Calculated properties

SnCrRbSe₄ in Pm, #6, neutral Se vacancy (VSe) (site 3 of 4), relative to the pure elements, supercell of 28 atoms
functional: HSE06
remark: doubtful: it includes the strain energy of another functional's geometry
E_form: 2.4 eV

Ca₆GeO₈ in Fm3̄m, #225, neutral interstitial O (Oᵢ), relative to the pure elements, supercell of 30 atoms
functional: SevenNet-0 (machine-learned potential)
E_form: 0.6 eV

Zn₇S₅SeTe in R3m, #160, neutral Zn vacancy (VZn) (site 2 of 7), relative to the pure elements, supercell of 42 atoms
functional: LDA
remark: doubtful: it includes the strain energy of another functional's geometry
E_form: 2.5 eV

In₃PAs₂ in P2₁, #4, neutral As vacancy (VAs) (site 2 of 2), relative to the pure elements, supercell of 24 atoms
functional: r2SCAN+D3(BJ)-ATM
E_form: 2.8 eV

Sn3Ge7Si2 in Cm, neutral Sn vacancy (site 2 of 3), 36-atom cell, from the pure elements
functional: MS2
remark: doubtful: it includes the strain energy of another functional's geometry
E_form: 2.6 eV

Ca8As5Se in I-4, neutral As interstitial, 28-atom cell, from the pure elements
functional: HSE06
remark: doubtful: it includes the strain energy of another functional's geometry
E_form: 0.8 eV

TlGeF2Br in P-1, neutral Br vacancy, 30-atom cell, from the pure elements
functional: LDA
remark: doubtful: it includes the strain energy of another functional's geometry
E_form: 3.5 eV

Co₅Ti₃B₂ in P4/mbm, #127, neutral Co on the B site (CoB), relative to the pure elements, supercell of 40 atoms
functional: PBEsol
remark: doubtful
E_form: 2.0 eV

Hf₃S₃Se₂Te in P3m1, #156, neutral S on the Te site (STe), relative to the pure elements, supercell of 36 atoms
functional: LDA
remark: doubtful: it includes the strain energy of another functional's geometry
E_form: -1.2 eV

Cd7Se5Te2 in I-4m2, neutral Te vacancy, 28-atom cell, from the pure elements
functional: PBEsol
E_form: 2.3 eV

InLi₂NaF₆ in R3, #146, neutral Li on the Na site (LiNa), relative to the pure elements, supercell of 40 atoms
functional: AM05
remark: doubtful: it includes the strain energy of another functional's geometry
E_form: -0.2 eV

MoZnO₄ in C2/m, #12, neutral Mo vacancy (VMo) (site 2 of 2), relative to the pure elements, supercell of 24 atoms
functional: r2SCAN+SOC
E_form: 11.2 eV

ZrNi4Ga in F-43m, neutral Zr vacancy, 24-atom cell, from the pure elements
functional: optB86b-vdW
remark: doubtful: it includes the strain energy of another functional's geometry
E_form: 3.0 eV

Sn₃Si₄C₃ in Cm, #8, neutral Si vacancy (VSi) (next to 3 Si), relative to the pure elements, supercell of 30 atoms
functional: HSE06
remark: doubtful: it includes the strain energy of another functional's geometry
E_form: 1.5 eV

Ti3VC3 in Cmcm, neutral C vacancy (site 1 of 2), 28-atom cell, from the pure elements
functional: PBEsol
E_form: 2.3 eV

W₂BiAgO₈ in I4̄, #82, neutral interstitial O (Oᵢ), relative to the pure elements, supercell of 24 atoms
functional: r²SCAN
remark: doubtful
E_form: 2.4 eV